Calculated properties

compound & symmetry & functional & remark & ΔH$_f$ [eV per atom] \\
\hline
GaB$_3$N$_3$P & Cm, #8 & DFT (r2SCAN) & doubtful: it includes the strain energy of another functional's geometry & -0.44 \\
In$_2$AlN$_2$As & Pm, #6 & PET-OMat-S (machine-learned potential) & - & -0.12 \\
GdGaO$_3$ & C2/m, #12 & DFT (PBE) & - & -2.53 \\
Sn$_2$PtSe$_6$ & P$\bar{3}$m1, #164 & PW91 & doubtful: it includes the strain energy of another functional's geometry & -0.32 \\
Mn$_2$Fe$_3$Co$_3$ & Pmm2, #25 & DFT (PBEsol) & doubtful & -0.01 \\
Bi$_2$RuTiO$_6$ & R3, #146 & DFT (LDA) & doubtful: it includes the strain energy of another functional's geometry & -1.93 \\
Cd$_7$Sn & P4/mmm, #123 & SCAN & doubtful: it includes the strain energy of another functional's geometry & 0.06 \\
Pb$_3$ZrTi$_2$O$_9$ & P4mm, #99 & DFT (PBE) & doubtful: it includes the strain energy of another functional's geometry & -2.32 \\
KGaSnO$_4$ & P6$_3$, #173 & MACE-MPA-0+D3(BJ) (machine-learned potential) & - & -1.87 \\
Sn2TiSiO8 & Cmm2 & MACE-MPA-0 (machine-learned potential) & - & -2.34 \\
La$_3$LuO$_4$Cl$_4$ & I4mm, #107 & MACE-MPA-0 (machine-learned potential) & - & -3.27 \\
Si$_3$Ge$_5$ & Cm, #8 & LAK & - & 0.05 \\